First-principles data

r2SCAN-D4//PBE0-D3(BJ) predicts that the gas-phase reaction GaH2(hmds) → GaH + SiMe3(NHSiMe3) (hmds: bis(trimethylsilyl)amido) (remark: not checked against measurements) has a reaction enthalpy at 298 K of 127.9 kJ/mol.
ωB97M-V//ωB97X-D3(BJ) gives gaseous PdOBr (name: bromooxopalladium) (remark: not checked against measurements) a vertical electron affinity of 3.29 eV, an adiabatic electron affinity of 3.36 eV and an anion vertical detachment energy of 3.42 eV.